{"formula": "Cs₂MoO₂S₂", "sg": "C2/c, No. 15", "xc": "hybrid DFT (HSE06)", "mean Mo–neighbor distance (2 nearest neighbors) [angstrom]": 1.732}